As1 Be6 Bi1 P2 (space group Fmm2, #42)
functional: SevenNet-0 (machine-learned potential)
remark: doubtful: the cell and its end members may not have kept one structure
energy of mixing from Be3PAs and Be3PBi in the Pmm2 structure: -17.15 meV/atom